Computed values

transition-state theory on HSE06-D3(BJ)//r2SCAN+rVV10 predicts that the etch step CHF3(g) → CF2 (on 2 Si) + F (on 1 Si) + H (on 1 Si), with the surface's Si-Si parted (CHF3 breaking its C-F bond) on adsorbate-free Si(111) 2×2 reconstruction with adatoms and rest atoms (1.54 nm² cell) (remark: not checked against measurements) has a log10 r (r in s⁻¹ per free site) from the gas phase at 1 Torr, 25 °C of -11.7, a log10 r (r in s⁻¹ per free site) from the gas phase at 1 Torr, 250 °C of -5.8, a log10 r (r in s⁻¹ per free site) from the gas phase at 1 Torr, 600 °C of -2.4, a log10 of the rate constant (s⁻¹) from the adsorbed state at 25 °C of -5.6, a log10 of the rate constant (s⁻¹) from the adsorbed state at 250 °C of 1.9 and a log10 of the rate constant (s⁻¹) from the adsorbed state at 600 °C of 5.9.

transition-state theory on rev-vdW-DF2//r2SCAN+rVV10 gives the etch step (*O)2SiF2 + CF3(g) → (*O)SiF2(CF3) + *O• (CF3• breaking the Si-O back bond, from the Si side; once the site has reacted with 1 HF) on am-SiO2 with 4.1 F per nm² of surface (at a site where one Si atom starts bonded to F at 1.56, F at 1.57, O at 1.60, O at 1.60 Å, 1.45 nm² cell) (remark: r2SCAN+rVV10 missed its lab check on barriers; one patch of a glass that a learned potential made; one site of one small amorphous model; semilocal DFT tends to lower or remove radicals' barriers; the surface is metastable, as it has a lower form) a log10 r (r in s⁻¹ per free site) from the gas phase at 1 Torr, 25 °C of -34.8, a log10 r (r in s⁻¹ per free site) from the gas phase at 1 Torr, 250 °C of -19.0, a log10 r (r in s⁻¹ per free site) from the gas phase at 1 Torr, 600 °C of -10.4, a log10 of the rate constant (s⁻¹) from the adsorbed state at 25 °C of -26.8 and a log10 of the rate constant (s⁻¹) from the adsorbed state at 250 °C of -10.3.